DFT results

near-interface Si dangling bond with two Si and one Ge back-bonds at SiO<sub>2</sub> on Si-strained Si<sub>0.75</sub>Ge<sub>0.25</sub>(110), 0.8 Å into the Si0.75Ge0.25 from interface 2, total charge 0, reaction: Si• + H2 → Si-H + H by r²SCAN+rVV10 (remark: one path at one site in one model; the released atom ends up bonded, not free; the same calculation in HSE06 missed its lab check) → initial-state energy, E<sub>IS</sub>, with the lone neutral dangling bond and H<sub>2</sub> in the gas phase as the energy zero 0.05 eV, E<sub>TS</sub> − E(DB⁰) − E(H<sub>2</sub>, gas) 1.02 eV, energy of the final state with respect to the neutral dangling bond plus free H<sub>2</sub> 0.71 eV, ΔE of reaction, isolated reactants to isolated products 1.30 eV
HfO<sub>2</sub>/SiO<sub>2</sub>/Si(110), Si dangling bond (backed by three Si, a centre of the Pb family) near the interface, 0.9 Å into the Si from interface 1, the upper (110) face of Si against SiO2, total charge 0, reaction: Si• + H2 → Si-H + H by RPBE (remark: one path at one site in one model; the released atom ends up bonded, not free; the same calculation in HSE06 missed its lab check) → initial-state energy, E<sub>IS</sub>, with the lone neutral dangling bond and H<sub>2</sub> in the gas phase as the energy zero 0.80 eV, E<sub>TS</sub> − E(DB⁰) − E(H<sub>2</sub>, gas) 2.25 eV, energy of the final state with respect to the neutral dangling bond plus free H<sub>2</sub> 1.15 eV, ΔE of reaction, isolated reactants to isolated products 1.83 eV
a Ga dangling bond (backed by three N) near the interface of SiO2 on the polar faces of Al0.25Ga0.75N, 0.6 Å into the Al0.25Ga0.75N from interface 1, the metal face, (0001), of Al0.25Ga0.75N against SiO2, total charge 0, reaction: Ga• + H2 → Ga-H + H by HISS (remark: one path at one site in one model; the H2 is bound to the site; the released atom ends up bonded, not free; not checked against measurements) → initial-state energy, E<sub>IS</sub>, with the lone neutral dangling bond and H<sub>2</sub> in the gas phase as the energy zero -0.30 eV, E<sub>TS</sub> − E(DB⁰) − E(H<sub>2</sub>, gas) 0.80 eV, energy of the final state with respect to the neutral dangling bond plus free H<sub>2</sub> -0.25 eV, ΔE of reaction, isolated reactants to isolated products 1.08 eV
(Ga2Al)≡N• dangling bond near the Si<sub>3</sub>N<sub>4</sub>/polar Al<sub>0.25</sub>Ga<sub>0.75</sub>N interfaces, 0.9 Å into the Al0.25Ga0.75N from interface 2, the N face, (000-1), of Al0.25Ga0.75N against Si3N4, total charge 0, reaction: N• + H2 → N-H + H by r²SCAN+rVV10 (remark: one path at one site in one model; the released atom ends up bonded, not free; not checked against measurements) → initial-state energy, E<sub>IS</sub>, with the lone neutral dangling bond and H<sub>2</sub> in the gas phase as the energy zero -0.01 eV, E<sub>TS</sub> − E(DB⁰) − E(H<sub>2</sub>, gas) 0.24 eV, energy of the final state with respect to the neutral dangling bond plus free H<sub>2</sub> -0.59 eV, ΔE of reaction, isolated reactants to isolated products -0.18 eV
a Si dangling bond (backed by three C) near the interface of SiO2 on the polar faces of 4H-SiC (model 2), 0.7 Å into the 4H-SiC from interface 1, the Si face, (0001), of 4H-SiC against SiO2, total charge 0, reaction: Si• + H2 → Si-H + H by r2SCAN (remark: one path at one site in one model; the same calculation in HSE06 missed its lab check) → initial-state energy, E<sub>IS</sub>, with the lone neutral dangling bond and H<sub>2</sub> in the gas phase as the energy zero 0.49 eV, E<sub>TS</sub> − E(DB⁰) − E(H<sub>2</sub>, gas) 1.06 eV, ΔE of reaction, isolated reactants to isolated products 0.90 eV
trivalent Si center back-bonded to two N atoms and one O atom near the Si(001)/Si<sub>4</sub>O<sub>5</sub>N<sub>2</sub> interface, 1.9 Å into the amorphous Si4O5N2 from interface 1, total charge 0, reaction: Si• + H2 → Si-H + H by r2SCAN (remark: one path at one site in one model; not checked against measurements) → initial-state energy, E<sub>IS</sub>, with the lone neutral dangling bond and H<sub>2</sub> in the gas phase as the energy zero -0.04 eV, E<sub>TS</sub> − E(DB⁰) − E(H<sub>2</sub>, gas) 0.57 eV, energy of the final state with respect to the neutral dangling bond plus free H<sub>2</sub> 0.48 eV, ΔE of reaction, isolated reactants to isolated products 0.57 eV
Si DB with Si_2O backbonding near the interface of Hf<sub>0.5</sub>Zr<sub>0.5</sub>O<sub>2</sub>/SiO<sub>2</sub>/Si(001), 0.5 Å into the Si from interface 4, the lower (001) face of Si against SiO2, total charge 0, reaction: Si• + H2 → Si-H + H by HISS (remark: one path at one site in one model; the released atom ends up bonded, not free; the same calculation in HSE06 missed its lab check) → initial-state energy, E<sub>IS</sub>, with the lone neutral dangling bond and H<sub>2</sub> in the gas phase as the energy zero -0.14 eV, E<sub>TS</sub> − E(DB⁰) − E(H<sub>2</sub>, gas) 0.85 eV, energy of the final state with respect to the neutral dangling bond plus free H<sub>2</sub> -0.62 eV, ΔE of reaction, isolated reactants to isolated products 0.82 eV
a Ge dangling bond (backed by three Ge) near the interface of GeO2 on Ge(001) (model 2), 0.2 Å into the Ge from interface 2, total charge 0, reaction: Ge• + H2 → Ge-H + H by r²SCAN+rVV10 (remark: one path at one site in one model; the released atom ends up bonded, not free; not checked against measurements) → initial-state energy, E<sub>IS</sub>, with the lone neutral dangling bond and H<sub>2</sub> in the gas phase as the energy zero 0.07 eV, E<sub>TS</sub> − E(DB⁰) − E(H<sub>2</sub>, gas) 1.48 eV, energy of the final state with respect to the neutral dangling bond plus free H<sub>2</sub> 0.23 eV, ΔE of reaction, isolated reactants to isolated products 1.61 eV
an N dangling bond (backed by two Si) near the interface of Si3N4 on the polar faces of GaN, 5.2 Å into the amorphous Si3N4 from interface 1, the Ga face, (0001), of GaN against Si3N4, total charge 0, reaction: N• + H2 → N-H + H by r2SCAN (remark: one path at one site in one model; not checked against measurements) → initial-state energy, E<sub>IS</sub>, with the lone neutral dangling bond and H<sub>2</sub> in the gas phase as the energy zero 0.42 eV, E<sub>TS</sub> − E(DB⁰) − E(H<sub>2</sub>, gas) 1.03 eV, energy of the final state with respect to the neutral dangling bond plus free H<sub>2</sub> 0.31 eV, ΔE of reaction, isolated reactants to isolated products 0.31 eV
threefold-coordinated Si atom with one dangling bond and three Si neighbours, near the interface between Al<sub>2</sub>O<sub>3</sub> and Si(001), 0.5 Å into the Si from interface 2, the lower (001) face of Si against Al2O3, total charge 0, reaction: Si• + H2 → Si-H + H by r²SCAN+rVV10 (remark: one path at one site in one model; the released atom ends up bonded, not free; the same calculation in HSE06 missed its lab check) → initial-state energy, E<sub>IS</sub>, with the lone neutral dangling bond and H<sub>2</sub> in the gas phase as the energy zero 0.01 eV, E<sub>TS</sub> − E(DB⁰) − E(H<sub>2</sub>, gas) 0.98 eV, energy of the final state with respect to the neutral dangling bond plus free H<sub>2</sub> 0.07 eV, ΔE of reaction, isolated reactants to isolated products 1.15 eV
trivalent silicon defect (neighbors: 2 Ge + 1 Si) near the interface of Si-lattice-matched strained Si<sub>0.75</sub>Ge<sub>0.25</sub>(001) with a HfO<sub>2</sub>-on-SiO<sub>2</sub> dielectric, 0.6 Å into the Si0.75Ge0.25 from interface 4, the lower (001) face of Si0.75Ge0.25 against SiO2, total charge 0, reaction: Si• + H2 → Si-H + H by HSE06 (remark: one path at one site in one model; the released atom ends up bonded, not free; an end point may not be fully relaxed; this method missed its lab check) → initial-state energy, E<sub>IS</sub>, with the lone neutral dangling bond and H<sub>2</sub> in the gas phase as the energy zero 0.33 eV, ΔE of reaction, isolated reactants to isolated products 1.21 eV
threefold-coordinated N with a dangling bond (bonded to three Ga) near SiO<sub>2</sub>/GaN interfaces on polar GaN faces, 0.8 Å into the GaN from interface 2, the N face, (000-1), of GaN against SiO2, total charge 0, reaction: N• + H2 → N-H + H by r²SCAN+rVV10 (remark: one path at one site in one model; the reactants have a lower arrangement; not checked against measurements) → initial-state energy, E<sub>IS</sub>, with the lone neutral dangling bond and H<sub>2</sub> in the gas phase as the energy zero 0.47 eV
Si dangling bond back-bonded to three O atoms near the SiO<sub>2</sub>/Si(001) interface, 3.1 Å into the amorphous SiO2 from interface 1, total charge 0, reaction: Si• + H2 → Si-H + H by HISS (remark: one path at one site in one model; the same calculation in HSE06 missed its lab check) → initial-state energy, E<sub>IS</sub>, with the lone neutral dangling bond and H<sub>2</sub> in the gas phase as the energy zero -0.01 eV, E<sub>TS</sub> − E(DB⁰) − E(H<sub>2</sub>, gas) 0.47 eV, ΔE of reaction, isolated reactants to isolated products 0.18 eV
near-interface N-Ga3 dangling bond for Al<sub>2</sub>O<sub>3</sub> on GaN(0001), 1.1 Å into the GaN from interface 2, the N face, (000-1), of GaN against Al2O3, total charge 0, reaction: among the atoms of N• + H2, a step that breaks N-H and forms N-H by LC-ωPBE (remark: one path at one site in one model; the dangling bond's spin starts on another atom; not checked against measurements) → initial-state energy, E<sub>IS</sub>, with the lone neutral dangling bond and H<sub>2</sub> in the gas phase as the energy zero 0.20 eV, energy of the final state with respect to the neutral dangling bond plus free H<sub>2</sub> 0.20 eV, ΔE of reaction, isolated reactants to isolated products -0.38 eV
C dangling bond (backed by three C) near the interface of SiO2 on diamond(111), 0.7 Å into the diamond from interface 1, total charge 0, reaction: C• + H2 → C-H + H by r²SCAN+rVV10 (remark: one path at one site in one model; not checked against measurements) → initial-state energy, E<sub>IS</sub>, with the lone neutral dangling bond and H<sub>2</sub> in the gas phase as the energy zero -0.13 eV, E<sub>TS</sub> − E(DB⁰) − E(H<sub>2</sub>, gas) 0.45 eV, energy of the final state with respect to the neutral dangling bond plus free H<sub>2</sub> -0.02 eV, ΔE of reaction, isolated reactants to isolated products 0.17 eV
near-interface N-Ga3 dangling bond for Al<sub>2</sub>SiO<sub>5</sub> on GaN(0001), 1.1 Å into the GaN from interface 2, the N face, (000-1), of GaN against Al2SiO5, total charge 0, reaction: N• + H2 → N-H + H by HISS (remark: one path at one site in one model; the start was held apart, and is no minimum; the released atom ends up bonded, not free; not checked against measurements) → initial-state energy, E<sub>IS</sub>, with the lone neutral dangling bond and H<sub>2</sub> in the gas phase as the energy zero 0.68 eV
Ge_2Si≡Ge• near SiO<sub>2</sub> on relaxed Si<sub>0.25</sub>Ge<sub>0.75</sub>(001), 0.5 Å into the Si0.25Ge0.75 from interface 2, total charge 0, reaction: Ge• + H2 → Ge-H + H by HISS (remark: one path at one site in one model; the released atom ends up bonded, not free; the same calculation in HSE06 missed its lab check) → initial-state energy, E<sub>IS</sub>, with the lone neutral dangling bond and H<sub>2</sub> in the gas phase as the energy zero 0.00 eV, ΔE of reaction, isolated reactants to isolated products 1.26 eV
Si3≡C• dangling bond near the Al<sub>2</sub>O<sub>3</sub>/4H-SiC(0001) interface, 1.0 Å into the 4H-SiC from interface 2, the C face, (000-1), of 4H-SiC against Al2O3, total charge 0, reaction: among the atoms of C• + H2, a step that breaks C-H and Al-H and forms C-H, Al-H and Al-H by RPBE (remark: one path at one site in one model; an end point may not be fully relaxed; the path dips below its start; the same calculation in HSE06 missed its lab check) → initial-state energy, E<sub>IS</sub>, with the lone neutral dangling bond and H<sub>2</sub> in the gas phase as the energy zero 1.67 eV
O3≡Si• dangling bond near the SiO<sub>2</sub>/Si<sub>0.5</sub>Ge<sub>0.5</sub>(001) interface, with the Si<sub>0.5</sub>Ge<sub>0.5</sub> pseudomorphically strained to Si, 3.6 Å into the amorphous SiO2 from interface 2, total charge 0, reaction: Si• + H2 → Si-H + H by HSE06 (remark: one path at one site in one model; this method missed its lab check) → initial-state energy, E<sub>IS</sub>, with the lone neutral dangling bond and H<sub>2</sub> in the gas phase as the energy zero 0.02 eV, E<sub>TS</sub> − E(DB⁰) − E(H<sub>2</sub>, gas) 0.48 eV, energy of the final state with respect to the neutral dangling bond plus free H<sub>2</sub> 0.32 eV, ΔE of reaction, isolated reactants to isolated products 0.30 eV
near-interface Ge dangling bond (back bonds: 2 Ge, 1 O) in SiO<sub>2</sub> on Ge(001), 0.6 Å into the Ge from interface 1, total charge 0, reaction: Ge• + H2 → Ge-H + H by r²SCAN+rVV10 (remark: one path at one site in one model; the released atom ends up bonded, not free; not checked against measurements) → initial-state energy, E<sub>IS</sub>, with the lone neutral dangling bond and H<sub>2</sub> in the gas phase as the energy zero 0.02 eV, E<sub>TS</sub> − E(DB⁰) − E(H<sub>2</sub>, gas) 0.85 eV, ΔE of reaction, isolated reactants to isolated products 1.48 eV
threefold-coordinated Si atom with one dangling bond and three Si neighbours, near the interface between HfO<sub>2</sub> and Si(001), 0.7 Å into the Si from interface 2, the lower (001) face of Si against HfO2, total charge 0, reaction: Si• + H2 → Si-H + H by LC-ωPBE (remark: one path at one site in one model; the bonds that change differ from those named; the released atom ends up bonded, not free; the same calculation in HSE06 missed its lab check) → initial-state energy, E<sub>IS</sub>, with the lone neutral dangling bond and H<sub>2</sub> in the gas phase as the energy zero 0.05 eV, E<sub>TS</sub> − E(DB⁰) − E(H<sub>2</sub>, gas) 0.87 eV, energy of the final state with respect to the neutral dangling bond plus free H<sub>2</sub> 0.03 eV, ΔE of reaction, isolated reactants to isolated products 0.94 eV
unsaturated bond on a Ga atom bonded to three N atoms, close to the interface of Al<sub>2</sub>O<sub>3</sub> on Al<sub>0.25</sub>Ga<sub>0.75</sub>N(0001), 0.9 Å into the Al0.25Ga0.75N from interface 1, the Ga face, (0001), of Al0.25Ga0.75N against Al2O3, total charge 0, reaction: Ga• + H2 → Ga-H + H by HSE06 (remark: one path at one site in one model; not checked against measurements) → initial-state energy, E<sub>IS</sub>, with the lone neutral dangling bond and H<sub>2</sub> in the gas phase as the energy zero 0.91 eV, E<sub>TS</sub> − E(DB⁰) − E(H<sub>2</sub>, gas) 1.58 eV, ΔE of reaction, isolated reactants to isolated products 1.30 eV